{"formula": "Cu₂NiF₅", "sg": "Cmcm, No. 63", "case": "at 300 K", "xc": "r2SCAN+U", "frequency below which phonons contribute 50% of κL in 100 nm grains [cm⁻¹]": 60, "frequency below which phonons contribute 90% of κL in 100 nm grains [cm⁻¹]": 173}
{"formula": "ordered Sn₀.₅Ge₀.₅O₂", "sg": "Cmmm, No. 65", "case": "at 600 K", "xc": "r2SCAN", "frequency below which phonons contribute 50% of κL in 100 nm grains [cm⁻¹]": 139, "frequency below which phonons contribute 90% of κL in 100 nm grains [cm⁻¹]": 321}